Compound	Symmetry	System	Theory	Result
F6 Sc1 V1	Fm$\bar{3}$m	-	r2SCAN	crystallographic density D$_x$ 2.847 g/cm³; average nearest-neighbor distance ⟨d$_{NN}$⟩ 1.939 angstrom; lattice parameter a 7.882 angstrom; mean V–neighbor distance (6 nearest neighbors) 1.929 angstrom; mean Sc–neighbor distance (6 nearest neighbors) 2.012 angstrom
Al1 Cu1 Mg1 Ni1	F$\bar{4}$3m	-	r2SCAN	crystallographic density D$_x$ 5.479 g/cm³; average nearest-neighbor distance ⟨d$_{NN}$⟩ 2.575 angstrom; lattice parameter a 5.947 angstrom; ⟨d$_{NN}$⟩ (Cu site, 8-fold coordination) 2.575 angstrom
Hg1 Mg3 S4	P$\bar{4}$3m	ε_[001] = -2.25%, uniaxial	r2SCAN	crystallographic density D$_x$ 3.580 g/cm³; average nearest-neighbor distance ⟨d$_{NN}$⟩ 2.460 angstrom; smallest first-neighbour distance of magnesium 2.445 angstrom; maximum distance from Mg to its first-shell neighbors 2.445 angstrom; average transverse strain 0.945 %
Ba1 Ca1 Pd1	P2$_1$/m	-	r2SCAN	crystallographic density D$_x$ 4.172 g/cm³; average nearest-neighbor distance ⟨d$_{NN}$⟩ 3.038 angstrom; lattice parameter a 5.943 angstrom; length of lattice vector b 4.548 angstrom; lattice constant c 8.468 angstrom; β (conventional cell) 99.22 deg